First-principles data

At the MACE-MPA-0 (machine-learned potential) level, Sr2ZnPBi in P21/m shows a formation enthalpy of -0.8 eV per atom.
At the optPBE-vdW level, Ag₂HgGeS₄ in I4̄2m, #121 shows a formation enthalpy of -0.3 eV per atom.
At the DFT (PBEsol) level, Ti₂MoCo₆Al₃ in P4/mmm, #123 shows a formation enthalpy of -0.5 eV per atom.
According to HSE06 hybrid DFT, Bi₂SO₅ in P1, #1 has a formation enthalpy of -1.2 eV per atom.
According to DFT-LDA, LiNaBi₂Te₄ in Imma, #74 (Imma atomic arrangement with 62% mixed pairs) (remark: doubtful: it includes the strain energy of another functional's geometry) has a formation enthalpy of -0.5 eV per atom.
According to SevenNet-0 (machine-learned potential), Rb₂TlAs in Amm2, #38 has a formation enthalpy of -0.4 eV per atom.
According to DFT (PBEsol), In₃Ga₃PSb₅ in Pmm2, #25 has a formation enthalpy of 0.0 eV per atom.
According to rVV10, C₅H₈NO₃PTe in P2₁/c, #14 has a formation enthalpy of -0.5 eV per atom.
According to PET-OMat-S (machine-learned potential), Pd3Al in Cmmm has a formation enthalpy of -0.6 eV per atom.
According to PET-MAD-S 1.6 (machine-learned potential), Hf₃GeN in Cmcm, #63 has a formation enthalpy of -1.2 eV per atom.
According to r2SCAN meta-GGA, ordered HgSe₀.₅Te₀.₅ in I4̄2m, #121 has a formation enthalpy of -0.2 eV per atom.
According to vdW-DF-cx, C₁₂H₄N₂S₂ in P1̄, #2 (remark: doubtful: it includes the strain energy of another functional's geometry) has a formation enthalpy of 0.3 eV per atom.
According to BEEF-vdW, Y₂Mo₂C₃ in C2/m, #12 has a formation enthalpy of -0.4 eV per atom.
At the HSE06 hybrid DFT level, MnNb2O6 in P42/mnm shows a formation enthalpy of -2.6 eV per atom.
At the DFT (PBE) level, Nb₃V₂Ga₄Sn₂ in Pmmn, #59 shows a formation enthalpy of -0.1 eV per atom.
At the r2SCAN meta-GGA level, TlGa₂ in I4/mmm, #139 shows a formation enthalpy of 0.2 eV per atom.
At the RPA@PBEsol level, Ni₃Ga in I4/mmm, #139 (remark: doubtful: it includes the strain energy of another functional's geometry) shows a formation enthalpy of -0.3 eV per atom.
At the HSE06 hybrid DFT level, W₂AgTe₄ in P3m1, #156 (remark: doubtful: it includes the strain energy of another functional's geometry) shows a formation enthalpy of 0.1 eV per atom.
At the HSE06 hybrid DFT level, CaFePdGe₂ in I4̄m2, #119 (remark: not the ground state) shows a formation enthalpy of -0.5 eV per atom.
At the DFT-LDA level, Y₃Ga₂SnGe in Cm, #8 (remark: doubtful: it includes the strain energy of another functional's geometry) shows a formation enthalpy of -0.8 eV per atom.
According to DFT (PBEsol), GeRhF₆ in R3̄, #148 has a formation enthalpy of -1.9 eV per atom.
At the DFT (PBEsol) level, Mg₂Cd₃ZnSe₆ in P2/m, #10 shows a formation enthalpy of -0.7 eV per atom.
According to SevenNet-0 (machine-learned potential), PbSnZnTe₃ in I4mm, #107 has a formation enthalpy of -0.3 eV per atom.
According to DFT-LDA, Hf₈Ru₃Pd in P4/mmm, #123 (remark: doubtful: it includes the strain energy of another functional's geometry) has a formation enthalpy of -0.5 eV per atom.